Task: estimate the optB88-vdW//r2SCAN+rVV10 result for the reaction HfCp2Cl2 → Hf(C5H5)2Cl* + Cl* (HfCp2Cl2 = dichlorobis(cyclopentadienyl)hafnium) at a full inhibitor layer of butanethiol (bound by BuSH → C4H9S* + ½ H2; 6.1 per nm²), less one molecule per cell, on bare Cu(111) (1.48 nm² cell) (remark: not checked against measurements; a surface atom is drawn up, over an unknown barrier; an unconfirmed saddle; its electronic state is in doubt; the inhibitors move aside, over an unknown barrier).
Answer: apparent activation energy relative to the separated reactants 1.44 eV, E_a from the adsorbed state 2.27 eV and inhibitor-induced shift in transition-state energy (inhibited minus uninhibited surface, each at its best site) 1.78 eV

Q: What does r2SCAN meta-GGA give for V(Al)–V(As) in aluminum arsenide (AlAs) (charge -2, atom: As with 3 Al at 2.40 to 2.42 Å, 2.2 Å from the defect) (remark: the vacancy's electrons may be shared out unevenly)?
A: The net Bader charge on As in the ground state is -1.81 e and the As Bader charge variation ΔQ with respect to the perfect lattice is 0.18 e.

Task: estimate the B2GP-PLYP-D3(BJ)//ωB97X-D3(BJ) result for the gas-phase dissociative ionization e⁻ + GeHMe → GeH⁺ + CH3 + 2 e⁻ (remark: not checked against measurements).
Answer: thermochemical threshold at 0 K 10.38 eV

Task: estimate the transition-state theory on rev-vdW-DF2//r2SCAN+rVV10 result for tricarbonyl(trimethylenemethane)ruthenium adsorbed on a full inhibitor layer of acetylacetone (enol) (bound by Hacac + OH* → C5H7O2* + H2O; 3.1 per nm²) on amorphous Ta2O5 with 4.7 OH per nm² (1.27 nm² cell) (remark: not checked against measurements; one patch of a glass that a learned potential made; the slab has a lower form; with estimated vibrations).
Answer: E_a(molecular desorption, 250 °C) in the Arrhenius rate law 0.52 eV, log10[k_des,mol (s⁻¹)] at 150 °C 11.4 and log10[k_des,mol (s⁻¹)] at 250 °C 12.6

Task: estimate the PBEsol on rescaled r2SCAN geometries result for a free-standing (111) slab, 1.76 nm thick, of cubic rhodium metal (Rh) (Fm-3m) (8 atomic layers, with 8 O atoms/nm² adsorbed in an ordered layer on the top face) (remark: not checked against measurements; for the clean film: the relaxation wasn't fully converged).
Answer: surface binding energy per adsorbed O atom with respect to ½ O2 (negative if favourable, not ZPE-corrected) -2.07 eV

Task: estimate the optB88-vdW//rev-vdW-DF2 result for atomic I adsorbed on Mo/Si-terminated tetragonal MoSi2(110) (remark: the same calculation in rev-vdW-DF2 missed its lab check).
Answer: ΔE_ads (negative for stable adsorption) -2.90 eV and formation energy w.r.t. HI(g) + H2(g) -1.82 eV

Task: estimate the scalar-relativistic CCSD(T) result for an isolated neutral Fe–Mo atom pair (lowest electronic state found, head-on collision, by centre-of-mass energy) (remark: not checked against measurements; less sure, as one determinant describes the pair poorly).
Answer: closest-approach distance at 1 eV 1.674 Å, closest-approach distance at 3 eV 1.544 Å, closest-approach distance at 10 eV 1.386 Å, closest-approach distance at 30 eV 1.213 Å and closest-approach distance at 100 eV 0.995 Å

Task: estimate the PBE0-D3(BJ) on r2SCAN+rVV10 geometries result for the reaction Si-O + NH3 → Si-NH2 + H-O of one molecule with one Si-O bond in Al2SiO5 glass (at one 1.57 Å bond picked for a low transition state, with the attacked Si bonded to 4 O, and the leaving O to 1 Si and 1 Al at an angle of 147° to the bond) (remark: not checked against measurements; a learned potential made the glass; other bonds change too; the search is unsure in glasses with a metal).
Answer: insertion energy of the intact molecule from the gas phase to a site beside the bond in the empty glass -0.81 eV

Task: estimate the binary-encounter-Bethe (BEB) theory on Hartree-Fock orbitals with an ωB97M-V threshold result for gaseous HfH4 (name: hafnium tetrahydride) (remark: not checked against measurements; Hartree-Fock's electronic state may differ from DFT's).
Answer: maximum total electron-impact ionization cross section 6.94 Å² and electron energy at the peak of the ionisation cross section 58 eV

Q: What does PBEsol ΔSCF on r2SCAN+rVV10 geometries give for a surface Si atom (bonded to 3 Si, and to Ru of the adsorbate; 3.0 Å below the adsorbate-free surface's top heavy atom) beside reacted RuO4 (split into O2Ru (on Si) and 2 × O (on Si)) on Si(100)-(2×1) with every dimer capped by one OH and one H, the OH groups aligned on one side of the row (coverage 0.85 per nm²) (remark: its lab check passed, but had no case like this; other products may be lower)?
A: The Si 2p3/2 XPS peak position on a binding-energy scale zeroed at the adsorbate-free surface's vacuum level and calibrated with one measured line is 103.04 eV and the XPS chemical shift of Si 2p3/2 from the substrate component is -0.67 eV.

Q: What does ωB97M-V//ωB97X-D3(BJ) give for the gas-phase dissociative electron attachment e⁻ + HfCp2Br2 → HfCpBr2 + Cp⁻ (remark: not checked against measurements)?
A: The thermochemical threshold at 0 K is 2.24 eV.

Task: estimate the r2SCAN+rVV10 result for ZrO2 (polar orthorhombic Pca2₁) doped with Al on 6.25% of the cation sublattice and charge-balanced by vacancies on 1.56% of O sites ((001) film at 0% biaxial strain, one quasi-random Zr30Al2O63 cell, single domain, axis 1 the long one and 3 along the polarization as counted from fluorite) (remark: not checked against measurements).
Answer: elastic stiffness C44 68 GPa, elastic stiffness C55 52 GPa and elastic stiffness C66 92 GPa

Task: estimate the r2SCAN+rVV10 result for the reaction HfCp(NMe2)3 → C11H22HfN3* + H* (by C-H scission; HfCp(NMe2)3 = (cyclopentadienyl)tris(dimethylamido)hafnium) at a full inhibitor layer of ethanethiol (bound by EtSH → C2H5S* + ½ H2; 6.1 per nm²), less one molecule per cell, on pristine W(110) (1.48 nm² cell).
Answer: reacting C-H distance at the transition state 1.81 Å, reacting H-W distance at the transition state 1.87 Å and reacting C-W distance at the transition state 2.92 Å

Task: estimate the r2SCAN meta-GGA result for an O atom (bonded to 3 Zn; 3.26 Å from the defect) at an O vacancy holding one H (charge +1; as H on metal; the missing O was bonded to 4 Zn; nearest metals Zn at 1.7 Å, Zn at 2.1 Å, Zn at 2.7 Å, Zn at 2.7 Å and Ga at 3.2 Å) in amorphous ternary oxide containing gallium and zinc in a mole ratio of 1 to 5 (remark: not checked against measurements; a learned potential made the glass; without the cell's charged background, about 0.2 eV higher per unit of positive charge; with the core hole its sign may differ).
Answer: initial-state O 1s core-level binding energy shift relative to the O average in the defect-free film -0.78 eV and initial-state oxygen 1s core-electron binding energy minus that of the same atom without the defect -0.06 eV

Task: estimate the LAK on r2SCAN geometries result for a Ga atom (bonded to 4 O; 3.87 Å from the defect) at interstitial H (charge +1; as a hydroxyl; nearest metals Zn at 2.3 Å, Zn at 2.4 Å, Zn at 2.5 Å, In at 2.5 Å and In at 2.7 Å) in InGaZnO4 in the amorphous phase (remark: such values missed their lab check; a learned potential made the glass).
Answer: ⁷¹Ga quadrupole coupling constant (C_Q) 20.3 MHz

Task: estimate the LAK on r2SCAN geometries result for a Zn atom (bonded to 4 O; 3.31 Å from the defect) at an O vacancy holding two H (charge 0; as two H on metals; the missing O was bonded to 2 Ga and 1 Zn; nearest metals Ga at 1.9 Å, Ga at 2.0 Å, Zn at 2.2 Å, Ga at 3.1 Å and Ga at 3.2 Å) in amorphous phase of In-Ga-Zn-O with 1:3:2 cation stoichiometry (remark: such values missed their lab check; a learned potential made the glass).
Answer: C_Q(⁶⁷Zn) -17.9 MHz

Q: What does HSE06 hybrid DFT give for polar orthorhombic (Pca21) ZrO2 with V on 12.5% of the cation sites and N on 6.25% of the anion sites (stress-free, one quasi-random Zr28V4O60N4 cell, single domain, axis 1 the long one and 3 along the polarization as counted from fluorite) (remark: not checked against measurements; the polar phase is strongly distorted; a more distorted form of the stress-free polar phase is lower)?
A: The 33 component of the piezoelectric stress tensor e is -1.57 C/m2, the 31 component of the piezoelectric stress tensor e is -2.26 C/m2, the 32 component of the piezoelectric stress tensor e is -1.17 C/m2, the 15 component of the piezoelectric stress tensor e is -0.38 C/m2 and the 24 component of the piezoelectric stress tensor e is 0.72 C/m2.

Q: What does transition-state theory on r2SCAN+rVV10 give for MoF6 adsorbed on a full inhibitor layer of acetylacetone (enol) (bound by Hacac → C5H7O2* + ½ H2; 3.4 per nm²), less one molecule per cell, on bare TiN(100) (1.78 nm² cell) (remark: not checked against measurements; with estimated vibrations)?
A: The E_a(molecular desorption, 400 °C) in the Arrhenius rate law is 4.52 eV, the log10 of the pre-exponential factor for molecular desorption in s⁻¹ at 400 °C is 17.8, the log10[k_des,mol (s⁻¹)] at 250 °C is -25.8, the log10[k_des,mol (s⁻¹)] at 400 °C is -16.0 and the log10[k_des,mol (s⁻¹)] at 550 °C is -9.9.

Task: estimate the r2SCAN+rVV10 result for a substrate-free Hf0.5Zr0.5O2 film with a thickness of 8 cation layers, cut parallel to the (101) plane of the polar Pca21 crystal (polar axis c, Hf and Zr in alternate planes, with 1 × (F⁻ added on the positive face and O replaced by F on the negative face) per 37 Å² cell) (remark: not checked against measurements; the k-mesh can miss a band edge).
Answer: IP of the P+ surface 6.93 eV, IP (P⁻ surface) 7.44 eV, EA of the positively polarized surface 2.76 eV, electron affinity (negative polarization face) 3.27 eV and calculated electronic band gap (counting any surface states) 4.2 eV

Q: What does PW6B95-D3(BJ)//ωB97X-D3(BJ) give for the reactant complex of the gas-phase abstraction Ni(tmeda)Cl2 + CH3 → Ni(tmeda)Cl + CH3Cl (doublet; tmeda: tetramethylethylenediamine) (remark: not checked against measurements; spin-contaminated)?
A: The enthalpy relative to the separated reactants at 298 K is -62.8 kJ/mol.

Task: estimate the DFT (PBEsol) result for the band of the rock of CH2 bonded to C and N (mixed with the rock of CH3 bonded to C; the lower in wavenumber of 2 such; 2 modes per cell) at the reacting site after the step O-H* + Hf(NEtMe)4 → O-Hf(NEtMe)3* + HNEtMe on Ge(100)-(2×1), with one OH and one H on each dimer, and every OH on the same side of the row (1.3 nm² cell) (remark: not checked against measurements; the product may have lower forms).
Answer: infrared intensity per cell for polarization perpendicular to the surface 2.6 km/mol

Task: estimate the ωB97M-V/SMD//B3LYP-D4 with no outer waters result for the aqueous conversion of [Co(HO2)(H2O)5]⁺ (octahedral, quartet, ligand bound by 1 O, protonated at O) to [Co(HO2)(H2O)4]⁺ (trigonal bipyramidal, quartet, ligand bound by 1 O, protonated at O) (balanced by liquid water; ligand, in any protonation state: peroxide) (remark: not checked against measurements).
Answer: standard Gibbs free energy change at 25 °C 11.8 kJ/mol

Q: What does r2SCAN meta-GGA give for A15 Mo3Ge?
A: The a is 4.9336 Å.
In the lab, it shows a = 4.93 Å (cubic).

Task: estimate the LAK ΔSCF on r2SCAN geometries result for the O atom (of those within 4 Å) whose 1s level changes most at an O vacancy (charge +2) in amorphous ternary oxide containing indium and zinc in a mole ratio of 2 to 1 (remark: not checked against measurements; a learned potential made the glass; some sites include a lasting rearrangement of the glass).
Answer: site-to-site variation (1σ) in the O 1s core-level shift across 8 sites 0.36 eV

Task: estimate the r2SCAN+rVV10 result for wurtzite Ga0.75Sc0.25N with Al on 50% of the cation sites (stress-free, one quasi-random Al24Sc12Ga12N48 cell).
Answer: mean Bader net atomic charge on aluminum 2.50 e, mean Bader net atomic charge on gallium 1.64 e, mean Bader net atomic charge on scandium 1.89 e and mean Bader net atomic charge on nitrogen -2.13 e

Q: What does ωB97M-V/C-PCM//B3LYP-D4 give for the aqueous cleavage of the In-N bond of In(OH)F(H2O)-NHIn(OH)2(H2O) (a cluster model of InN) by HF2⁻ (3 further explicit waters, etchant at 1 mol/L, a path on which the metal first binds the new group) (remark: this method missed its lab check; includes the metal's uptake of water; the metal may hold too few waters; forms with a further bridge, which can be much lower, were left out)?
A: The free energy of the pre-reaction complex with respect to the isolated reactants at 25 °C is -60.8 kJ/mol, the ΔG_TS1 relative to the sum of the isolated reactants (In–F bond making, T = 25 °C) is -33.1 kJ/mol, the ΔG of the first intermediate (bond unbroken, new non-aqua ligand on the metal) vs. separated reactants at 25 °C is -98.3 kJ/mol, the relative free energy of TS2 at 25 °C (In-F bond formation, separated reactants taken as zero) is -57.9 kJ/mol, the Gibbs free energy change at 25 °C from the separated reactants to the second intermediate, with the bond intact and a new non-water ligand on the metal center is -108.2 kJ/mol and the Gibbs free energy of TS3 (In-N bond cleavage) relative to the separated reactants at 25 °C is -30.1 kJ/mol.

Task: estimate the r2SCAN on r2SCAN+rVV10 geometries result for an M-phase (P21/c) HfO2 (-111) film with 6 layers of metal ions and vacuum on both sides (bare, doped with 2 La for Hf and 1 O vacancy per 44 Å² cell, dopants in the second cation layer) (remark: not checked against measurements).
Answer: La dissolution energy from hexagonal-phase La2O3, with monoclinic HfO2 as by-product 0.877 eV per La and vacuum-level step change ΔΔE_vac (doped minus undoped, dopant side minus opposite side) -0.84 eV

Task: estimate the LAK on r2SCAN geometries result for an O atom (bonded to 4 Zn at 1.92 to 2.03 Å) in amorphous phase of In-Ga-Zn-O with 1:1:4 cation stoichiometry (defect-free, quenched sample 1) (remark: such values missed their lab check; a learned potential made the glass).
Answer: ¹⁷O quadrupole coupling C_Q (eQV_zz/h) -2.08 MHz

Task: estimate the DFT (PBEsol) result for Hf at the coincidence interface of Cu(111) with Ru(0001) (one solute atom per 0.72 nm², matched at 13:12 surface cells, rotated by 16.1°, Ru strained by -2.7% and -2.7%) (remark: the same calculation in r2SCAN missed its lab check; an idealized interface, with no sites tried inside the Ru; the conductor would break within itself first).
Answer: ΔW_sep per solute atom (Rice-Wang), solute on the Ru fracture surface, negative for embrittlement 0.30 eV

Task: estimate the rev-vdW-DF2 result for an ordered monolayer of the sulfonic acid C8H18O3S (R-SO3H → RSO3* + H*, R = octyl, H* on a surface anion) on unmodified WO3(001) in the monoclinic phase (3.69 molecules per nm², 2 per cell) (remark: this kind of calculation missed its lab check; such changes were mostly too negative).
Answer: work function change upon coating (vacuum level shift, no band bending) -0.37 eV

Q: What does ωB97M-V//ωB97X-D3(BJ) give for the electron-induced heterolysis Ir(O2CH)3 → Ir(O2CH)2⁺ + O2CH⁻ in the gas phase (remark: not checked against measurements)?
A: The thermochemical threshold at 0 K is 8.64 eV.

Task: estimate the r2SCAN-D4//ωB97X-D3(BJ) result for the gas-phase dissociative electron attachment e⁻ + Rh(O)H2 → Rh(O)H + H⁻ (remark: not checked against measurements).
Answer: thermochemical threshold at 0 K 1.90 eV